{"formula": "CsTlTiF6", "sg": "No. 156", "xc": "PBEsol", "ρ_calc [g/cc]": 5.195, "average nearest-neighbor distance [Å]": 2.113, "unit-cell parameter a [Å]": 6.021, "lattice constant c [Å]": 5.082, "mean interatomic distance between thallium and its 12 nearest neighbouring atoms [Å]": 3.104, "mean interatomic distance between cesium and its 12 nearest neighbouring atoms [Å]": 3.137}